Computed values

crystal, system, functional, remark, "integral reaction energy at this coverage, averaged from zero coverage [eV]"
"Ge(110), with one H on each top Ge atom, after replacing 6.6 H per nm² by Cl", "reaction H(surface) + 1/2 Cl2(g) → Cl(surface) + 1/2 H2(g), 1.36 nm² cell", HSE06//r2SCAN+rVV10, r2SCAN+rVV10 missed its lab check on metals, -1.32